Calculations on the N_i–Sn_Si center in elemental silicon-I (charge 0, spin 1/2, about Cs symmetry, nucleus: Si with 1 N at 1.76 Å, 3 Si at 2.32 to 2.65 Å and 1 Sn at 2.63 Å, 2.65 Å from the atom with the most spin) with HSE06 hybrid DFT (remark: sensitive to the k-mesh; the isotropic part lacks core polarization) yield a ²⁹Si A-tensor principal component of least magnitude of -33.3 MHz, an intermediate-magnitude principal value of the ²⁹Si hyperfine tensor of -33.9 MHz and a largest-magnitude principal value of the ²⁹Si hyperfine tensor of -42.4 MHz. With HSE06 hybrid DFT, we obtain for the O_i defect in alpha-quartz silicon(IV) oxide (charge -1, spin 1/2, about C1 symmetry, nucleus: Si with 5 O at 1.64 to 1.80 Å, 1.7 Å from the atom with the most spin) (remark: the isotropic part lacks core polarization) a ²⁹Si A-tensor principal component of least magnitude of 48.3 MHz, an intermediate-magnitude principal value of the ²⁹Si hyperfine tensor of 52.4 MHz and a largest-magnitude principal value of the ²⁹Si hyperfine tensor of 54.9 MHz. Calculations on Fe on Si's site in 4H-SiC in P63mc (4H polytype, charge 0, spin 2, on the hexagonal site of Si, about Cs symmetry, nucleus: Si with 4 C at 1.86 to 1.89 Å, 3.09 Å from the atom with the most spin, the higher in isotropic coupling's size of 2 such) with HSE06 hybrid DFT (remark: the isotropic part lacks core polarization) yield a ²⁹Si A-tensor principal component of least magnitude of -5.02 MHz, an intermediate-magnitude principal value of the ²⁹Si hyperfine tensor of -5.33 MHz and a largest-magnitude principal value of the ²⁹Si hyperfine tensor of -7.60 MHz. Calculations on the P_Si–B_Si center in β-trisilicon tetranitride (charge -1, spin 1/2, about C1 symmetry, nucleus: Si with 4 N at 1.72 to 1.74 Å, 3.15 Å from the atom with the most spin) with HSE06 hybrid DFT (remark: this charge is never the stable one; the isotropic part lacks core polarization) yield a ²⁹Si A-tensor principal component of least magnitude of -83.7 MHz, an intermediate-magnitude principal value of the ²⁹Si hyperfine tensor of -84.1 MHz and a largest-magnitude principal value of the ²⁹Si hyperfine tensor of -98.5 MHz.